Calculated properties

According to DFT-r2SCAN, Nb2O6SrTa2 in P4/mmm has a shear modulus of elasticity of 124 GPa and a Young's modulus of elasticity of 313 GPa.
According to DFT-r2SCAN, HfO4Pt in Pmn2_1 has a shear modulus of elasticity of 101 GPa and a Young's modulus of elasticity of 264 GPa.
At the DFT-r2SCAN level, As3Pd2Pt8Se5 in P1 shows a shear modulus of elasticity of 45 GPa and a Young's modulus of elasticity of 123 GPa.
According to DFT-r2SCAN, Cs2Rb2Se in R-3m has a shear modulus of elasticity of 3 GPa and a Young's modulus of elasticity of 7 GPa.